First-principles data

When CdZn2O3 (P6_3mc) is calculated with r2SCAN+D4 (remark: doubtful: it includes the strain energy of another functional's geometry), the formation energy is -1.47 eV per atom.

When Sc3InO (Pm-3m) is calculated with LAK, the formation energy is -1.54 eV per atom.

We ran SCAN on TaPtGa (F-43m) and found that its formation energy is -0.89 eV per atom.

We ran hybrid DFT (HSE06) on InAl4PSb4 (R3m) and found that its formation energy is -0.29 eV per atom.

We ran DFT (r2SCAN) on V4MoC4 (I4/m) and found that its formation energy is -0.57 eV per atom.

When YbCu2Si2 (I4/mmm) is calculated with MACE-MPA-0 (machine-learned potential), the formation energy is -0.48 eV per atom.

We ran PET-MAD-S 1.6 (machine-learned potential) on InGa4P4Sb (R3m) and found that its formation energy is -0.39 eV per atom.

We ran DFT-PBEsol on BaInAl (I4/mmm) and found that its formation energy is -0.27 eV per atom.

We ran AM05 on ZrRu3Si2 (P6/mmm) and found that its formation energy is -0.58 eV per atom.

When GeSnS3Se (Pm) is calculated with rVV10, the formation energy is -0.31 eV per atom.

We ran MACE-MPA-0 (machine-learned potential) on InAlS2 (C2/c) and found that its formation energy is -0.80 eV per atom.

We ran DFT (r2SCAN) on K2TeO3 (Cc) and found that its formation energy is -1.59 eV per atom.

When C2BiSbO6 (R3m) is calculated with MACE-MPA-0+D3(BJ) (machine-learned potential), the formation energy is -1.38 eV per atom.

We ran vdW-DF2 on La2Te2S (R-3m) and found that its formation energy is -1.77 eV per atom.

We ran optB88-vdW on RhPt2Mg3 (P4/mmm) and found that its formation energy is -0.83 eV per atom.

We ran r2SCAN+D3(BJ) on I8BrCl3 (P1) and found that its formation energy is -0.39 eV per atom.

When La3Y3InGa2Ge3 (C2) is calculated with SCAN+rVV10 (remark: doubtful: it includes the strain energy of another functional's geometry), the formation energy is -0.84 eV per atom.

When Al5Si (Cmmm) is calculated with PET-MAD-S 1.6 (machine-learned potential), the formation energy is 0.10 eV per atom.

We ran MS2 on BaGa3Si (I4mm) (remark: doubtful: it includes the strain energy of another functional's geometry) and found that its formation energy is -0.35 eV per atom.

We ran DFT-PBEsol on CaLaLiS3 (C2/m) and found that its formation energy is -1.94 eV per atom.

When Cd5SeTe4 (R3m) is calculated with r2SCAN+D3(BJ)-ATM, the formation energy is -0.57 eV per atom.

When Mg2TaPt3 (P4/mmm) is calculated with DFT (r2SCAN), the formation energy is -0.82 eV per atom.

When TaPd6Sb (P4/mmm) is calculated with DFT (r2SCAN), the formation energy is -0.40 eV per atom.

We ran TM on Sc2O2S (P-3m1) and found that its formation energy is -3.16 eV per atom. When Sc2O2S (hexagonal, P63/mmc) is measured, the formation enthalpy is -1828 kJ/mol (298 K).

When Hf2CO (P4/mmm) is calculated with r2SCAN+rVV10, the formation energy is -1.92 eV per atom.

We ran AM05 on CsLi3Br4 (Pm-3m) and found that its formation energy is -1.51 eV per atom.

We ran DFT (r2SCAN) on ZrRuFeSn (F-43m) and found that its formation energy is -0.32 eV per atom.

When Al2In2GaN5 (R-3m) is calculated with DFT-PBEsol, the formation energy is -0.38 eV per atom.

We ran DFT-PBEsol on FeCo3Ga4 (P4/mmm) and found that its formation energy is -0.29 eV per atom.

When AgCuCdGeSe4 (I-4) is calculated with DFT (r2SCAN), the formation energy is -0.39 eV per atom.

When LiTaRuGe (F-43m) is calculated with PET-OMat-S (machine-learned potential), the formation energy is -0.40 eV per atom.

We ran AM05 on Mg2Cd3S5 (Cm) (remark: doubtful: it includes the strain energy of another functional's geometry) and found that its formation energy is -0.88 eV per atom.